First-principles data

4H-AlN in P63mc, at 600 K by r2SCAN meta-GGA -> phonon thermal conductivity 95 W/mK, isotopically pure lattice thermal conductivity 95 W/mK, phonon thermal conductivity for a grain size of 100 nm 54 W/mK, thermal diffusivity of the lattice 28 mm²/s, C_V/V 3.43 MJ/(m³ K), heat-capacity-weighted anharmonic phonon linewidth as a percentage of frequency 0.49